According to rev-vdW-DF2, the Ni(NO)_ads → Ni_ads + NO_ads step on the Si-terminated NiSi2(111) surface has a Ni–N distance in the transition state, breaking bond of 2.65 angstrom, an absolute value of the transition-state imaginary frequency, frozen slab of 102 1/cm, a net atomic Bader charges summed over the adsorbate in the transition state of -1.83 e and a ΔZPE‡ (forward) of -0.04 eV.
At the r²SCAN on r²SCAN+rVV10 geometries level, a surface Zr atom (bonded to 6 O, and to I of the adsorbate; 1.3 Å below the adsorbate-free surface's top heavy atom; one of 3 alike) beside reacted SiH2I2 (split into H2ISi (on O and Zr) and I (on Zr)) on bare, unpassivated (-111) surface of the monoclinic polymorph of ZrO2 (coverage 0.75 per nm²) (remark: other products may be lower) shows a ground-state q_Bader(Zr) of 2.59 e, a Bader charge of Zr with the core hole (hole charge included) of 2.58 e and a range (max − min) of Zr 3d5/2 shifts over like atoms in the initial-state approximation of 0.35 eV.